Relaxed structures from a DFT study of these cases:
- tetrakis(dimethylamido)hafnium adsorbed on a full inhibitor layer of (3-aminopropyl)triethoxysilane (bound by APTES → SiC7H18NO2* + C2H5O*; 1.3 per nm²) on bare W(110)
- the reaction [C7H17NO2Si]H* + Hf(NMe2)4 → [C7H17NO2Si]Hf(NMe2)3* + HNMe2 (Hf(NMe2)4 = tetrakis(dimethylamido)hafnium) at a full inhibitor layer of (3-aminopropyl)triethoxysilane (bound by APTES → SiC7H18NO2* + C2H5O*; 1.3 per nm²) on bare W(110)
- the reaction Hf(NMe2)4 → C8H23HfN4* + H* (by C-H scission; Hf(NMe2)4 = tetrakis(dimethylamido)hafnium) at a full inhibitor layer of (3-aminopropyl)triethoxysilane (bound by APTES → SiC7H18NO2* + C2H5O*; 1.3 per nm²) on bare W(110)
- the reaction Hf(NMe2)4 → Hf(NMe2)3* + NMe2* (Hf(NMe2)4 = tetrakis(dimethylamido)hafnium) at a full inhibitor layer of (3-aminopropyl)triethoxysilane (bound by APTES → SiC7H18NO2* + C2H5O*; 1.3 per nm²) on bare W(110)
- tetrakis(dimethylamido)hafnium adsorbed on a full inhibitor layer of (3-aminopropyl)triethoxysilane (bound by APTES → SiC7H18NO2* + C2H5O*; 1.3 per nm²), less one molecule per cell, on bare W(110)
- the reaction Hf(NMe2)4 → C8H23HfN4* + H* (by C-H scission; Hf(NMe2)4 = tetrakis(dimethylamido)hafnium) at a full inhibitor layer of (3-aminopropyl)triethoxysilane (bound by APTES → SiC7H18NO2* + C2H5O*; 1.3 per nm²), less one molecule per cell, on bare W(110)

They can include metastable forms and reference structures, such as a clean host or a free molecule. Learned potentials proposed many of the starting structures, and made any amorphous part.

A slab (C26H70HfN6O6Si2W84), relaxed in r2SCAN+rVV10 with the first 42 atoms held:
195
Lattice="12.9382 0 0 -5.9863 11.47 0 0 0 30" pbc="T T F"
W 3.862 0.273 6
W 11.586 0.819 6
W 6.373 1.365 6
W 1.159 1.912 6
W 8.883 2.458 6
W 3.669 3.004 6
W -1.545 3.55 6
W 6.179 4.096 6
W 0.965 4.643 6
W 8.69 5.189 6
W 3.476 5.735 6
W -1.738 6.281 6
W 5.986 6.827 6
W 0.772 7.374 6
W 8.497 7.92 6
W 3.283 8.466 6
W -1.931 9.012 6
W 5.793 9.558 6
W 0.579 10.104 6
W -4.635 10.651 6
W 3.09 11.197 6
W 0 0 8.235
W 7.724 0.546 8.235
W 2.51 1.092 8.235
W 10.235 1.639 8.235
W 5.021 2.185 8.235
W -0.193 2.731 8.235
W 7.531 3.277 8.235
W 2.317 3.823 8.235
W 10.042 4.37 8.235
W 4.828 4.916 8.235
W -0.386 5.462 8.235
W 7.338 6.008 8.235
W 2.124 6.554 8.235
W -3.09 7.101 8.235
W 4.635 7.647 8.235
W -0.579 8.193 8.235
W 7.145 8.739 8.235
W 1.931 9.285 8.235
W -3.283 9.832 8.235
W 4.441 10.378 8.235
W -0.772 10.924 8.235
W -1.536 3.552 10.448
W -4.63 10.637 10.448
W 3.861 0.271 10.464
W 11.574 0.832 10.459
W 6.377 1.367 10.467
W 1.167 1.914 10.475
W 8.878 2.467 10.466
W 3.679 3.014 10.487
W 6.191 4.09 10.481
W 0.974 4.633 10.495
W 8.699 5.217 10.489
W 3.468 5.724 10.473
W -1.745 6.277 10.463
W 5.984 6.841 10.462
W 0.785 7.372 10.47
W 8.489 7.932 10.499
W 3.277 8.474 10.487
W -1.947 8.987 10.469
W 5.796 9.571 10.485
W 0.577 10.109 10.459
W 3.076 11.185 10.48
W -0.004 0.025 12.619
W 7.742 0.534 12.629
W 2.513 1.093 12.573
W 10.217 1.651 12.57
W 7.524 3.244 12.641
W 10.06 4.388 12.621
W -0.412 5.475 12.597
W 7.343 6.034 12.642
W 4.669 7.625 12.558
W -0.576 8.174 12.555
W -0.713 10.891 12.576
W 5.066 2.181 12.717
W -0.201 2.731 12.72
W 2.314 3.845 12.731
W 4.83 4.896 12.685
W 2.063 6.583 12.718
W 7.139 8.724 12.734
W 1.965 9.255 12.726
W -3.273 9.846 12.69
W 4.415 10.393 12.731
W -3.02 7.121 12.848
O 8.256 4.666 14.079
H 5.223 1.162 14.518
N 2.14 7.862 14.573
Si 4.194 3.585 14.824
O -2.852 7.045 14.849
H 2.602 0.92 14.874
H 4.204 8.311 14.882
N -3.129 9.894 14.947
Si 6.342 10.718 14.852
N -0.105 2.713 14.98
O 4.634 10.46 14.992
H 11.002 1.755 15.146
H -1.012 6.145 15.056
H 0.093 8.034 15.068
H -2.888 8.914 15.141
O 6.985 9.127 15.075
H 0.74 2.188 15.182
O 2.49 3.645 15.226
H 0.113 3.679 15.186
H 3.77 6.61 15.203
H -1.204 10.618 15.193
C 4.583 1.735 15.27
C 3.42 7.642 15.261
H -4.076 10.002 15.304
H 7.947 0.097 15.35
H 9.273 1.225 15.526
C 7.915 4.849 15.471
H 6.853 5.098 15.508
H -2.386 5.16 15.527
H 1.235 5.244 15.481
C 1.083 8.038 15.541
C 3.425 0.8 15.613
C -2.001 6.191 15.561
H 6.355 7.263 15.625
C -2.19 10.777 15.66
C 11.702 2.269 15.811
H 8.499 5.7 15.821
H 7.528 2.793 15.934
C 8.809 0.356 15.98
H 1.145 9.055 16.035
H 5.309 1.78 16.092
H 9.213 3.276 16.149
C 1.994 4.7 16.061
C 6.597 8.213 16.11
C 3.778 10.668 16.108
H 11.191 3.161 16.181
O 4.86 4.397 16.155
H 3.201 9.748 16.249
C 8.182 3.603 16.269
H 2.8 5.403 16.262
H 1.067 7.238 16.334
H 3.317 7.875 16.372
H 0.905 0.195 16.512
C 12.758 0.038 16.555
H 2.969 1.109 16.563
H 8.621 7.74 16.587
H 5.686 8.588 16.587
H -2.105 10.437 16.7
H 0.358 11.183 16.938
H 8.452 0.638 16.975
C 12.071 1.351 16.965
C -1.814 6.625 16.999
H 4.406 10.772 16.994
H -1.475 7.667 17.052
C 7.717 8.048 17.112
H 0.452 3.754 17.293
H 8.002 3.797 17.331
C 1.435 4.213 17.387
H 6.631 10.771 17.358
H 11.132 1.133 17.484
C 4.901 3.881 17.469
H -1.059 5.988 17.466
H 4.076 3.177 17.647
H 5.83 3.316 17.621
H -2.736 6.541 17.581
H 7.922 8.98 17.648
H -0.249 1.887 17.694
H 7.462 7.279 17.848
H 2.1 3.487 17.859
H 5.012 0.063 18.041
C 0.087 11.261 17.99
H 1.343 5.072 18.06
H 3.896 5.575 18.326
H 5.66 5.721 18.265
Hf 1.714 8.611 18.265
H 6.637 0.63 18.428
C 4.834 5.029 18.451
H 4.539 7.842 18.558
H 5.384 9.387 18.674
N 0.341 10.022 18.705
C 4.588 8.777 19.126
N 3.318 9.474 19.111
H -0.757 7.254 19.292
H 4.157 11.401 19.303
H 4.896 4.678 19.484
N 1.332 7.108 19.564
H -0.183 5.628 19.691
C 3.411 10.751 19.785
H 2.451 11.265 19.773
C -0.026 6.699 19.88
H -1.356 10.149 19.961
C -0.261 10.09 20.029
H 4.904 8.531 20.151
H 3.289 6.811 20.289
H 2.237 5.396 20.407
C 2.266 6.492 20.486
H 0.003 9.22 20.631
H 0.081 10.986 20.567
H 3.723 10.626 20.832
H -0.244 6.88 20.943
H 2.021 6.755 21.525

A slab (C26H70HfN6O6Si2W84), relaxed in r2SCAN+rVV10 with the first 42 atoms held:
195
Lattice="12.9382 0 0 -5.9863 11.47 0 0 0 30" pbc="T T F"
W 3.862 0.273 6
W 11.586 0.819 6
W 6.373 1.365 6
W 1.159 1.912 6
W 8.883 2.458 6
W 3.669 3.004 6
W -1.545 3.55 6
W 6.179 4.096 6
W 0.965 4.643 6
W 8.69 5.189 6
W 3.476 5.735 6
W -1.738 6.281 6
W 5.986 6.827 6
W 0.772 7.374 6
W 8.497 7.92 6
W 3.283 8.466 6
W -1.931 9.012 6
W 5.793 9.558 6
W 0.579 10.104 6
W -4.635 10.651 6
W 3.09 11.197 6
W 0 0 8.235
W 7.724 0.546 8.235
W 2.51 1.092 8.235
W 10.235 1.639 8.235
W 5.021 2.185 8.235
W -0.193 2.731 8.235
W 7.531 3.277 8.235
W 2.317 3.823 8.235
W 10.042 4.37 8.235
W 4.828 4.916 8.235
W -0.386 5.462 8.235
W 7.338 6.008 8.235
W 2.124 6.554 8.235
W -3.09 7.101 8.235
W 4.635 7.647 8.235
W -0.579 8.193 8.235
W 7.145 8.739 8.235
W 1.931 9.285 8.235
W -3.283 9.832 8.235
W 4.441 10.378 8.235
W -0.772 10.924 8.235
W -1.537 3.554 10.447
W 3.861 0.271 10.465
W 11.575 0.832 10.461
W 6.376 1.37 10.466
W 1.165 1.914 10.48
W 8.88 2.467 10.467
W 3.682 3.016 10.483
W 6.194 4.091 10.478
W 0.972 4.632 10.488
W 8.7 5.218 10.493
W 3.467 5.722 10.469
W -1.746 6.274 10.469
W 5.983 6.842 10.467
W 0.782 7.372 10.465
W 8.49 7.929 10.503
W 3.279 8.475 10.48
W -1.95 8.981 10.476
W 5.798 9.57 10.483
W 0.575 10.112 10.453
W -4.631 10.633 10.451
W 3.078 11.19 10.473
W 7.743 0.539 12.632
W 2.518 1.081 12.564
W 10.224 1.659 12.574
W 7.532 3.247 12.642
W 10.06 4.386 12.636
W -0.405 5.454 12.596
W 7.354 6.027 12.649
W 4.662 7.626 12.558
W -0.574 8.167 12.561
W -0.739 10.904 12.561
W 6.936 11.463 12.625
W 5.068 2.196 12.712
W -0.189 2.742 12.718
W 2.322 3.847 12.73
W 4.843 4.906 12.68
W 2.081 6.578 12.702
W 7.135 8.722 12.746
W 1.961 9.247 12.685
W -3.287 9.834 12.7
W 4.406 10.407 12.718
W -3.019 7.121 12.882
O 8.26 4.648 14.091
N 2.054 7.927 14.493
H 5.29 1.304 14.559
H 0.263 1.368 14.734
H 2.653 0.995 14.835
Si 4.205 3.688 14.836
H -0.046 8.035 14.849
H 4.162 8.066 14.773
H 7.976 0.628 14.923
N 0.052 2.355 14.945
O -2.875 7.064 14.86
Si 6.224 10.678 14.87
N -3.073 9.957 14.969
O 4.496 10.455 14.971
H -1.148 10.756 14.967
O 2.459 3.674 15.051
H -1.07 6.116 15.14
O 6.855 9.099 15.096
H 1.858 10.316 15.101
H -2.851 8.982 15.2
C 4.608 1.846 15.296
H 0.942 2.729 15.265
H 11.01 2.188 15.436
H 0.789 4.784 15.373
C 0.903 7.94 15.398
C 3.242 7.904 15.353
H -3.998 10.128 15.356
C 7.941 4.747 15.497
C 3.47 0.867 15.579
H 6.857 4.874 15.565
C -2.073 10.871 15.563
C 2.214 11.227 15.576
H 2.294 5.619 15.704
C -2.03 6.27 15.662
H 6.272 7.23 15.699
C 1.777 4.673 15.832
H -2.463 5.267 15.772
H 8.424 5.658 15.856
H 3.362 6.956 15.889
C 3.679 11.168 15.925
H 10.041 0.716 16.017
C -0.99 2.392 15.963
H 7.832 2.645 15.962
H 0.834 7.028 16.003
H 5.31 1.873 16.142
H 9.457 3.332 16.066
H 3.204 8.708 16.097
H 0.952 8.792 16.101
O 4.685 4.569 16.191
C 6.524 8.19 16.161
C 8.402 3.53 16.257
H -1.076 3.409 16.359
H 2.986 1.105 16.536
H 8.579 7.775 16.515
H 1.615 11.363 16.492
H -1.794 10.55 16.577
C 6.623 11.436 16.613
H 5.629 8.556 16.68
H -5.218 11.384 16.651
H -1.391 7.905 16.93
H 3.81 10.668 16.893
C -1.791 6.891 17.024
C 12.176 1.375 17.082
C 7.704 8.068 17.095
H 8.271 3.7 17.329
C 1.66 4.288 17.292
H 1.368 3.242 17.399
H 6.009 3.522 17.388
H 6.286 10.704 17.359
C 5.053 4.056 17.458
H -1.056 6.299 17.576
H -2.706 6.932 17.62
H 7.914 9.016 17.596
H 11.25 1.306 17.662
H -0.014 1.761 17.783
H 4.314 3.327 17.817
H 2.588 4.442 17.837
H 0.886 4.896 17.767
H 7.525 7.312 17.863
H 5.942 5.905 18.07
H 8.817 1.466 18.179
H 7.077 1.441 18.436
C 5.186 5.207 18.429
H 1.94 6.963 18.377
H 4.245 5.755 18.515
H -3.153 10.461 18.462
H 2.579 8.589 18.567
H 3.571 1.337 18.864
C 8.041 1.252 18.928
H -2.119 9.139 19.006
C 2.041 7.787 19.096
Hf 0.492 10.211 19.15
C -2.454 10.154 19.257
H 4.24 11.18 19.263
H 5.477 4.853 19.421
N -1.329 11.064 19.359
N 2.136 11.356 19.402
N 0.75 8.259 19.566
C 4.229 0.941 19.654
H 5.087 1.612 19.744
H 8.152 1.983 19.744
H -0.159 6.353 19.656
H 2.683 7.444 19.923
C 3.422 11.057 19.989
H -3.024 10.096 20.196
C 0.009 7.246 20.276
H 3.448 10.031 20.36
H 3.666 0.989 20.597
H -0.966 7.63 20.584
H 9.625 0.253 20.836
H 0.539 6.918 21.181

A slab (C18H46N2O6Si2W84), relaxed in r2SCAN+rVV10 with the first 42 atoms held:
158
Lattice="12.9382 0 0 -5.9863 11.47 0 0 0 27.5" pbc="T T F"
W 3.862 0.273 6
W 11.586 0.819 6
W 6.373 1.365 6
W 1.159 1.912 6
W 8.883 2.458 6
W 3.669 3.004 6
W -1.545 3.55 6
W 6.179 4.096 6
W 0.965 4.643 6
W 8.69 5.189 6
W 3.476 5.735 6
W -1.738 6.281 6
W 5.986 6.827 6
W 0.772 7.374 6
W 8.497 7.92 6
W 3.283 8.466 6
W -1.931 9.012 6
W 5.793 9.558 6
W 0.579 10.104 6
W -4.635 10.651 6
W 3.09 11.197 6
W 0 0 8.235
W 7.724 0.546 8.235
W 2.51 1.092 8.235
W 10.235 1.639 8.235
W 5.021 2.185 8.235
W -0.193 2.731 8.235
W 7.531 3.277 8.235
W 2.317 3.823 8.235
W 10.042 4.37 8.235
W 4.828 4.916 8.235
W -0.386 5.462 8.235
W 7.338 6.008 8.235
W 2.124 6.554 8.235
W -3.09 7.101 8.235
W 4.635 7.647 8.235
W -0.579 8.193 8.235
W 7.145 8.739 8.235
W 1.931 9.285 8.235
W -3.283 9.832 8.235
W 4.441 10.378 8.235
W -0.772 10.924 8.235
W -1.537 3.553 10.448
W 3.859 0.27 10.465
W 11.572 0.827 10.467
W 6.373 1.371 10.463
W 1.161 1.909 10.479
W 8.881 2.469 10.468
W 3.678 3.013 10.485
W 6.192 4.094 10.476
W 0.964 4.622 10.481
W 8.704 5.218 10.496
W 3.468 5.731 10.462
W -1.743 6.275 10.48
W 5.987 6.844 10.472
W 0.775 7.367 10.456
W 8.497 7.928 10.503
W 3.291 8.482 10.469
W -1.943 8.982 10.483
W 5.799 9.567 10.49
W 0.577 10.106 10.459
W -4.631 10.631 10.459
W 3.084 11.201 10.462
W 7.734 0.558 12.624
W 2.505 1.091 12.577
W 10.214 1.635 12.584
W 7.524 3.239 12.631
W 10.062 4.387 12.638
W -0.398 5.453 12.603
W 2.132 6.571 12.602
W 4.634 7.612 12.591
W -0.538 8.17 12.599
W 1.925 9.285 12.602
W -0.724 10.914 12.577
W 6.926 11.456 12.636
W 5.053 2.2 12.713
W -0.2 2.735 12.716
W 2.3 3.833 12.723
W 4.835 4.912 12.683
W 7.355 6.034 12.653
W 7.142 8.705 12.739
W -3.267 9.848 12.707
W 4.404 10.373 12.744
W -2.997 7.13 12.9
O 8.297 4.607 14.068
H 5.199 1.347 14.624
H 2.569 1.055 14.797
H 0.433 1.528 14.869
Si 4.182 3.744 14.851
O -2.858 7.1 14.862
Si 6.241 10.576 14.865
N -0.071 2.414 14.959
N -3.131 10.005 14.98
O 4.566 10.145 14.955
O 2.437 3.873 15.08
O 6.981 9.036 15.069
H 10.909 1.775 15.187
H 1.068 5.395 15.208
H -1.311 5.791 15.22
H -2.882 9.038 15.21
H -1.23 10.813 15.194
C 4.508 1.899 15.338
H 2.075 9.069 15.276
H -4.084 10.113 15.318
H 0.601 3.062 15.359
H -0.447 8.17 15.385
C 8.06 4.613 15.499
C 3.343 0.945 15.591
H 7.039 4.978 15.643
H 6.372 7.141 15.567
H 3.034 11.342 15.628
H 7.442 2.561 15.732
C -1.877 6.587 15.738
C -2.215 10.943 15.666
C 11.698 2.209 15.818
H 9.182 2.805 15.81
C 1.919 5.022 15.792
H 2.677 5.812 15.798
H 8.764 5.33 15.92
C 3.588 10.455 15.962
H -1.604 3.186 16.146
C 8.224 3.235 16.091
C 6.609 8.077 16.082
H 5.174 1.927 16.211
O 4.78 4.616 16.156
C -0.935 7.666 16.23
C 2.657 9.287 16.179
H 3.212 8.384 16.445
H 2.803 1.237 16.501
H 8.645 7.612 16.529
H -2.385 6.12 16.597
H 5.691 8.42 16.573
C 6.59 11.381 16.583
H -5.253 11.461 16.608
H -2.097 10.65 16.718
H -1.463 8.413 16.829
H -0.149 7.231 16.851
H 4.121 10.692 16.886
C 11.968 1.272 16.988
H 1.953 9.527 16.981
C 7.744 7.91 17.066
H 8.172 3.297 17.182
H 0.614 3.998 17.2
C 1.492 4.649 17.197
H 6.352 10.64 17.357
H 11.014 1.116 17.501
C 4.942 4.189 17.496
H 5.935 3.737 17.617
H 7.942 8.841 17.604
H -0.314 1.765 17.715
H 2.29 4.142 17.738
H 4.21 3.411 17.757
H 1.229 5.553 17.754
H 7.505 7.138 17.801
H 5.536 6.143 18.154
H 3.811 5.824 18.335
C 4.804 5.38 18.421
H 4.968 5.087 19.46

A slab (C26H70HfN6O6Si2W84, net moment 1 μB), relaxed in r2SCAN+rVV10 with the first 42 atoms held:
195
Lattice="12.9382 0 0 -5.9863 11.47 0 0 0 30" pbc="T T F"
W 3.862 0.273 6
W 11.586 0.819 6
W 6.373 1.365 6
W 1.159 1.912 6
W 8.883 2.458 6
W 3.669 3.004 6
W -1.545 3.55 6
W 6.179 4.096 6
W 0.965 4.643 6
W 8.69 5.189 6
W 3.476 5.735 6
W -1.738 6.281 6
W 5.986 6.827 6
W 0.772 7.374 6
W 8.497 7.92 6
W 3.283 8.466 6
W -1.931 9.012 6
W 5.793 9.558 6
W 0.579 10.104 6
W -4.635 10.651 6
W 3.09 11.197 6
W 0 0 8.235
W 7.724 0.546 8.235
W 2.51 1.092 8.235
W 10.235 1.639 8.235
W 5.021 2.185 8.235
W -0.193 2.731 8.235
W 7.531 3.277 8.235
W 2.317 3.823 8.235
W 10.042 4.37 8.235
W 4.828 4.916 8.235
W -0.386 5.462 8.235
W 7.338 6.008 8.235
W 2.124 6.554 8.235
W -3.09 7.101 8.235
W 4.635 7.647 8.235
W -0.579 8.193 8.235
W 7.145 8.739 8.235
W 1.931 9.285 8.235
W -3.283 9.832 8.235
W 4.441 10.378 8.235
W -0.772 10.924 8.235
W -1.537 3.554 10.447
W 3.861 0.271 10.465
W 11.575 0.832 10.461
W 6.376 1.37 10.466
W 1.165 1.914 10.48
W 8.88 2.467 10.466
W 3.682 3.016 10.483
W 6.194 4.091 10.478
W 0.972 4.632 10.488
W 8.7 5.218 10.493
W 3.467 5.722 10.469
W -1.746 6.274 10.469
W 5.983 6.842 10.467
W 0.781 7.373 10.465
W 8.49 7.929 10.504
W 3.278 8.475 10.481
W -1.95 8.981 10.476
W 5.797 9.57 10.483
W 0.574 10.111 10.452
W -4.631 10.633 10.452
W 3.078 11.19 10.472
W 7.743 0.538 12.631
W 2.519 1.082 12.563
W 10.225 1.658 12.572
W 7.531 3.248 12.641
W 10.059 4.386 12.635
W -0.406 5.454 12.597
W 7.354 6.026 12.649
W 4.661 7.625 12.558
W -0.575 8.167 12.561
W -0.737 10.903 12.561
W 6.936 11.461 12.625
W 5.068 2.196 12.712
W -0.19 2.742 12.717
W 2.321 3.849 12.732
W 4.843 4.905 12.68
W 2.079 6.578 12.702
W 7.135 8.722 12.745
W 1.96 9.248 12.686
W -3.285 9.835 12.701
W 4.405 10.409 12.719
W -3.02 7.121 12.883
O 8.261 4.645 14.093
N 2.065 7.921 14.493
H 5.28 1.298 14.565
H 0.266 1.366 14.729
H 2.646 0.99 14.815
Si 4.201 3.686 14.832
H 4.175 8.078 14.755
H 8.058 0.636 14.894
N 0.049 2.352 14.942
O -2.878 7.063 14.862
H -0.028 8.044 14.867
Si 6.229 10.676 14.871
N -3.083 9.958 14.973
O 4.501 10.455 14.978
H -1.158 10.749 15.019
O 2.457 3.675 15.052
H -1.064 6.133 15.139
O 6.859 9.096 15.097
H -2.859 8.982 15.201
H 1.825 10.348 15.167
C 4.596 1.843 15.296
H 0.936 2.73 15.264
C 3.262 7.89 15.339
H -4.015 10.118 15.349
H 11.01 2.156 15.437
H 0.785 4.774 15.392
C 0.923 7.941 15.408
C 7.945 4.738 15.5
C 3.451 0.871 15.575
H 6.863 4.872 15.571
C -2.097 10.873 15.589
C 2.234 11.26 15.594
H 2.287 5.612 15.729
C -2.022 6.283 15.665
H 6.277 7.225 15.693
C 1.774 4.662 15.846
H -2.447 5.278 15.789
H 8.436 5.642 15.864
H 3.398 6.931 15.851
C -0.992 2.379 15.96
H 7.819 2.634 15.952
H 0.852 7.028 16.012
C 3.691 11.141 15.955
H 10.077 0.672 16.103
H 5.291 1.871 16.148
H 9.451 3.306 16.054
H 3.225 8.678 16.101
H 0.989 8.788 16.111
O 4.682 4.567 16.189
C 6.525 8.185 16.158
H -1.093 3.397 16.35
C 8.399 3.512 16.251
H 7.645 0.029 16.496
H 2.949 1.128 16.518
H 8.579 7.768 16.52
H -1.859 10.561 16.615
C 6.631 11.43 16.617
H 5.628 8.548 16.675
H -5.211 11.367 16.66
H -1.401 7.941 16.915
H 3.796 10.594 16.901
C -1.78 6.92 17.021
C 12.194 1.372 17.084
C 7.702 8.06 17.097
H 8.274 3.676 17.325
C 1.667 4.257 17.302
H 1.43 3.196 17.396
H 5.996 3.518 17.394
H 6.283 10.7 17.361
C 5.04 4.054 17.458
H -1.027 6.346 17.568
H -2.688 6.949 17.626
H 7.909 9.007 17.602
H 11.28 1.31 17.683
H 0.016 1.767 17.766
H 4.297 3.327 17.812
H 0.86 4.818 17.782
H 2.584 4.451 17.853
H 7.519 7.301 17.862
H 5.932 5.899 18.081
H 8.876 1.409 18.192
C 5.169 5.204 18.432
H 1.94 6.893 18.385
H 7.15 1.437 18.523
H 4.229 5.755 18.509
H -3.124 10.349 18.506
H 2.619 8.494 18.625
H 3.611 1.232 18.726
C 8.126 1.204 18.968
C 2.06 7.693 19.129
H -2.108 9.064 19.158
H 4.289 11.069 19.189
C -2.436 10.096 19.328
Hf 0.532 10.15 19.261
H 5.448 4.847 19.426
N -1.302 11.002 19.371
N 2.195 11.297 19.412
C 4.262 0.901 19.55
H 5.121 1.575 19.588
H -0.167 6.287 19.638
N 0.778 8.178 19.61
H 8.297 1.913 19.792
H 2.69 7.308 19.945
C 3.496 10.959 19.945
C 0.02 7.154 20.286
H 3.514 9.928 20.305
H -3.016 10.117 20.263
H 3.696 1.03 20.484
H -0.947 7.542 20.613
H 9.75 0.139 20.791
H 0.549 6.785 21.177

A slab (C26H70HfN6O6Si2W84), relaxed in r2SCAN+rVV10 with the first 42 atoms held:
195
Lattice="12.9382 0 0 -5.9863 11.47 0 0 0 30" pbc="T T F"
W 3.862 0.273 6
W 11.586 0.819 6
W 6.373 1.365 6
W 1.159 1.912 6
W 8.883 2.458 6
W 3.669 3.004 6
W -1.545 3.55 6
W 6.179 4.096 6
W 0.965 4.643 6
W 8.69 5.189 6
W 3.476 5.735 6
W -1.738 6.281 6
W 5.986 6.827 6
W 0.772 7.374 6
W 8.497 7.92 6
W 3.283 8.466 6
W -1.931 9.012 6
W 5.793 9.558 6
W 0.579 10.104 6
W -4.635 10.651 6
W 3.09 11.197 6
W 0 0 8.235
W 7.724 0.546 8.235
W 2.51 1.092 8.235
W 10.235 1.639 8.235
W 5.021 2.185 8.235
W -0.193 2.731 8.235
W 7.531 3.277 8.235
W 2.317 3.823 8.235
W 10.042 4.37 8.235
W 4.828 4.916 8.235
W -0.386 5.462 8.235
W 7.338 6.008 8.235
W 2.124 6.554 8.235
W -3.09 7.101 8.235
W 4.635 7.647 8.235
W -0.579 8.193 8.235
W 7.145 8.739 8.235
W 1.931 9.285 8.235
W -3.283 9.832 8.235
W 4.441 10.378 8.235
W -0.772 10.924 8.235
W -1.534 3.551 10.45
W 3.856 0.278 10.458
W 11.562 0.812 10.461
W 6.375 1.368 10.455
W 1.158 1.916 10.475
W 8.883 2.465 10.473
W 3.675 3.018 10.487
W 6.193 4.088 10.478
W 0.975 4.642 10.479
W 8.7 5.207 10.487
W 3.474 5.732 10.464
W -1.731 6.287 10.494
W 5.996 6.841 10.471
W 0.782 7.371 10.462
W 8.498 7.93 10.495
W 3.292 8.477 10.469
W -1.933 8.999 10.481
W 5.798 9.564 10.491
W 0.569 10.09 10.46
W -4.641 10.642 10.459
W 3.081 11.194 10.463
W 7.735 0.542 12.618
W 2.482 1.115 12.584
W 10.229 1.63 12.595
W -0.225 2.725 12.622
W 7.524 3.214 12.628
W -0.374 5.43 12.595
W 2.133 6.572 12.622
W 4.636 7.6 12.591
W 1.895 9.265 12.6
W -0.752 10.918 12.558
W 12.881 0.019 12.654
W 5.051 2.201 12.72
W 2.302 3.83 12.723
W 10.087 4.385 12.669
W 4.847 4.916 12.674
W 7.403 6.026 12.659
W -3.018 7.121 12.717
W -0.578 8.213 12.718
W 7.159 8.702 12.731
W -3.295 9.907 12.682
W 4.393 10.365 12.75
O 8.341 4.537 14.05
O -1.785 7.684 14.426
H 5.12 1.257 14.509
H 2.49 1.11 14.803
Si 4.304 3.767 14.872
N -3.142 10.031 14.95
O 4.555 10.153 14.929
Si 6.238 10.511 14.851
H 2.205 5.999 15.028
O 6.991 8.974 15.018
H -0.821 5.978 15.109
H -2.737 9.097 15.089
C 4.504 1.879 15.249
O 2.608 3.963 15.185
H -4.087 10.006 15.323
H -1.277 10.839 15.313
H 0.334 2.317 15.427
H 1.971 10.937 15.368
C 8.271 4.561 15.497
C -1.34 6.869 15.506
C 3.298 0.998 15.562
H 11.001 1.274 15.606
H 6.501 7.057 15.564
H 7.864 2.461 15.739
H 7.26 4.886 15.749
H 0.937 4.969 15.712
C 2.013 5.155 15.722
H 3.221 8.806 15.683
C -2.297 10.989 15.695
H 9.582 2.886 15.809
H 8.996 5.312 15.822
H 0.446 8.006 15.866
H -0.95 3.351 16.043
C 3.665 9.761 15.989
H 5.221 1.821 16.079
C 8.579 3.211 16.09
H -2.216 6.497 16.05
C 6.783 7.994 16.054
O 5.119 4.471 16.166
H 8.873 7.565 16.217
C -0.325 2.478 16.297
C 2.602 10.799 16.254
C 11.708 1.268 16.449
C -0.444 7.68 16.413
H 9.03 0.288 16.527
H 2.797 1.356 16.471
C 6.493 11.407 16.491
H 0.611 0.128 16.635
H 5.942 8.309 16.68
H -0.97 8.567 16.774
H -2.277 10.706 16.758
C 8.047 7.859 16.868
H 4.268 9.598 16.887
C 2.496 5.565 17.099
H 3.521 5.924 17.058
H 1.965 10.457 17.075
H 8.531 3.272 17.182
H 11.094 1.397 17.347
H 1.314 3.186 17.271
H -0.144 7.09 17.281
H 6.174 10.776 17.331
H 5.935 3.043 17.428
H 8.304 8.805 17.352
N 0.457 2.698 17.506
C 5.263 3.911 17.463
H 1.859 6.376 17.456
H 7.934 7.1 17.645
H -1.008 4.856 17.657
H 4.294 3.553 17.834
H 2.433 4.756 17.83
H 10.168 4.934 17.865
H 6.846 5.225 18.094
H 1.544 0.883 18.305
C -1.805 4.91 18.401
C 5.843 4.935 18.415
H 5.223 5.832 18.462
H 3.875 0.746 18.78
H -1.72 5.879 18.925
H 9.971 1.164 19.013
H -3.543 10.208 19.055
H 3.186 2.327 19.248
N 1.798 0.758 19.287
N -1.728 3.792 19.31
C 3.166 1.255 19.447
H 5.92 4.514 19.42
H -5.282 10.445 19.379
H 4.389 10.941 19.359
Hf -0.133 2.487 19.478
C -4.28 10.804 19.611
H 9.136 3.788 19.743
C 10.365 0.492 19.778
H 0.591 5.342 19.813
N 11.674 0.921 20.218
C 10.114 3.845 20.254
H 3.492 1.097 20.475
H 2.201 5.337 20.548
H 9.645 0.485 20.611
N 1.125 3.523 20.728
C 1.168 4.971 20.663
H -4.097 10.656 20.676
H 10.114 4.786 20.828
H 10.17 3.018 20.963
H 6.141 10.582 21.241
C 12.072 0.2 21.407
H 0.759 5.437 21.573
H 2.97 3.306 21.749
H 0.119 0.526 21.753
C 1.905 3.036 21.841
H 1.848 1.948 21.914
H 11.364 0.36 22.235
H 1.552 3.451 22.798
